First-principles data

Crystal, Space group, System, Functional, Remark, Result
atomic Cl adsorbed on Al-terminated NiAl(100), -, -, optB88-vdW//rev-vdW-DF2, the same calculation in rev-vdW-DF2 missed its lab check on binding energies, harmonic free energy of adsorption at 10 Pa (200 °C) -3.33 eV; harmonic free energy of adsorption at 10 Pa (300 °C) -3.12 eV; harmonic free energy of adsorption at 10 Pa (400 °C) -2.92 eV
α-cristobalite SiO2(101) surface with 4.9 single silanol groups per nm², -, "Cl atom (in Cl2Zr; bonded to Zr; one of 2 alike) of the adsorbed product of the step O-H* + O-ZrCl3* → (O)2ZrCl2* + HCl (earlier: ZrCl4 binds at O-H and loses Cl as HCl), 0.61 nm⁻² coverage", PBEsol ΔSCF on r²SCAN+rVV10 geometries, not checked against measurements; the product may have lower forms, core-level Cl 2p3/2 binding-energy shift (relative to Cl bonded to Zr in gaseous ZrCl4) -1.03 eV
monoclinic HfO2, P21/c, "La on Hf's site next to Lu on Hf's site, charge -1, spin 1/2, about C1 symmetry, nucleus: O with 3 Hf at 2.13 to 2.21 Å and 1 La at 2.43 Å, 4.45 Å from the atom with the most spin", r²SCAN on HSE06 geometries, this charge is never the stable one; in a test radical the isotropic part was over 25% off the all-electron value, isotropic ¹⁷O hyperfine coupling a -4.25 MHz; axial ¹⁷O hyperfine coupling b (A∥ = a + 2b) -3.00 MHz
the reaction Si3H8* → SiH3SiHSiH3* + H* on Co/Si-terminated CoSi(100) precovered with 2.6 acac per nm², -, "1.56 nm² cell, acac: acetylacetonate", harmonic transition-state theory on r²SCAN+rVV10//rev-vdW-DF2, the same calculation in rev-vdW-DF2 missed its lab check on clean surfaces' barriers; an adsorbate has partly split; it may split as it lands; the slab's lower magnetic state isn't used, log10 of the forward rate constant in s⁻¹ (200 °C) 11.0; log10 of the forward rate constant in s⁻¹ (300 °C) 11.4; log10 of the forward rate constant in s⁻¹ (400 °C) 11.7
trigonal zirconium disulphide (ZrS2), #164, "1T polytype, shearing of (0001) planes in the [-1100] direction, other stresses allowed to relax", r²SCAN+rVV10, "not checked against measurements; the indices depend on the axes' setting, which may be turned 180° about c from the usual one", engineering shear strain at the peak stress 12.2 %
"Si(100)-(2×1), with one Cl on each dimer atom", -, "C atom (in C2H2; bonded to H and C, and to Si of the surface) of reacted C2H2 (turned into C2H2Cl (with Cl from the slab, on Si)), coverage 0.85 per nm²", r²SCAN on r²SCAN+rVV10 geometries, other products may be lower, "Bader charge of C (ground state) -0.66 e; Bader charge of C (with the core hole, counting its charge) -1.50 e; adsorbate's gain of Bader electrons with the core hole (which overstates the charge transfer) 0.53"
SiO2 on Si3N4, -, N atom (bonded to 3 Si at 1.70 to 1.82 Å; 2.8 Å from the defect's centre; 1.6 Å into the amorphous Si3N4 from the interface) at an N dangling bond (backed by two Si) with Se in place of the N (charge +1; spin moment 1 μB; 4.2 Å into the amorphous Si3N4 from the interface) in a stack, HSE06 ΔSCF, atoms' shifts narrowly missed their lab check; one small model of the interface; the mean of any spin-split line, core-level N 1s binding-energy shift (relative to the same atom without the defect) 0.28 eV
bare α-Al2O3(0001), -, "recoil ejection of O from the surface, kick 50° from the outward normal at a random open azimuth to the O atom, which has 3 O-Al bonds to the surface and lies 0.14 Å below the highest atom, 1.37 nm² cell at 0 K", HSE06 on r²SCAN geometries, not checked against measurements, frozen-atom removal energy (to take neutral O far away with every atom frozen) 8.97 eV